DFT results

r2SCAN+rVV10 run on Ge2Ga2S5 in P-3m1, -3.6% biaxial strain in the (0001) plane, other dimensions held finished: DOS near E_F (about ±0.2 eV) = 0.140 states/eV per atom, energy difference ΔE with respect to the unstrained lattice = 28.78 meV atom⁻¹, average in-plane stress (tensile positive) = -7.333 GPa
WC run on Sr2Pt4AgSb3 in P-4m2 (remark: doubtful) finished: DOS near E_F (about ±0.2 eV) = 0.387 states/eV per atom
r²SCAN run on HfZr3Ni2Ge2Si2 in Cm, at a pressure of 5 GPa finished: DOS near E_F (about ±0.2 eV) = 0.535 states/eV per atom
r2SCAN+SOC run on AuSi in P63/mmc finished: DOS near E_F (about ±0.2 eV) = 0.367 states/eV per atom, average Fermi velocity = 8.529 10⁵ m/s
r²SCAN run on TiIrRhAl in I-4m2 finished: DOS near E_F (about ±0.2 eV) = 0.253 states/eV per atom, average Fermi velocity = 6.502 10⁵ m/s
r²SCAN run on Sc4Zr2Al2SiC in I4/mmm, uniaxially strained by -3.6% along [100] finished: DOS near E_F (about ±0.2 eV) = 0.447 states/eV per atom, energy difference ΔE with respect to the unstrained lattice = 11.13 meV atom⁻¹, uniaxial tensile stress (negative in compression) = -4.754 GPa
MS-B86bl run on Sc3CoGa3Ge2 in P-62m, -1.5% uniaxial strain along [1-100] finished: DOS near E_F (about ±0.2 eV) = 0.291 states/eV per atom
GGA-PBEsol run on Ta2Mo4C3 in C2/m, C2/m atomic arrangement with 39% mixed pairs finished: DOS near E_F (about ±0.2 eV) = 0.433 states/eV per atom, energy relative to the C2/m ordering with 50% unlike pairs = 1.205 meV atom⁻¹